{"compound": "La8Se11S", "space_group": "Pm", "method": "N12", "La₂S₃–La₂Se₃ mixing energy (Pnma endmembers as reference) [meV atom⁻¹]": 2.461}